DFT results

| formula | space group | functional | calculated E_gap [eV] |
|---|---|---|---|
| Mn₂TeI₂ | #9 | r2SCAN | 1.83 |